Calculated properties

Li2AgGe (space group R-3m), r2SCAN structure / HSE06 hybrid DFT / Fermi velocity averaged over the Fermi surface: 10.3 ×10⁵ m/s
skutterudite Os4LaSb12, at the r2SCAN equilibrium geometry / DFT (PBEsol) / Fermi velocity averaged over the Fermi surface: 2.66 ×10⁵ m/s
filled β-Mn-type Ni2Mo3N, at the r2SCAN equilibrium geometry / HSE06 hybrid DFT / Fermi velocity averaged over the Fermi surface: 2.54 ×10⁵ m/s
YPtAs (space group P63/mmc), r2SCAN structure / r²SCAN + SOC / Fermi velocity averaged over the Fermi surface: 5.50 ×10⁵ m/s
antiperovskite InY3C, at the r2SCAN equilibrium geometry / LAK (remark: its Fermi surface is small, so slight doping could change this greatly) / Fermi velocity averaged over the Fermi surface: 3.16 ×10⁵ m/s
Ni5La2B4 (space group No. 12), relaxed using the r2SCAN functional, b the shortest axis and a the longest / r2SCAN meta-GGA / Fermi velocity averaged over the Fermi surface: 3.19 ×10⁵ m/s
Ni3SrGe2 (space group No. 194), at the r2SCAN equilibrium geometry / r²SCAN + SOC / Fermi velocity averaged over the Fermi surface: 6.29 ×10⁵ m/s
TiIrSi (space group Pnma), r2SCAN structure, axes b < a < c / DFT (PBEsol) / Fermi velocity averaged over the Fermi surface: 2.12 ×10⁵ m/s
In4RhCa (space group No. 51), relaxed using the r2SCAN functional, b the shortest axis and a the longest / HSE06 hybrid DFT / Fermi velocity averaged over the Fermi surface: 9.21 ×10⁵ m/s
Mo2OsB2 (space group Pnnm), r2SCAN structure, axes c < a < b / DFT (PBEsol) / Fermi velocity averaged over the Fermi surface: 3.50 ×10⁵ m/s
Nb2CP MAX phase, at the r2SCAN equilibrium geometry / DFT (PBEsol) / Fermi velocity averaged over the Fermi surface: 6.43 ×10⁵ m/s
RhLa2Si3 (space group No. 191), at the r2SCAN equilibrium geometry / LAK / Fermi velocity averaged over the Fermi surface: 4.40 ×10⁵ m/s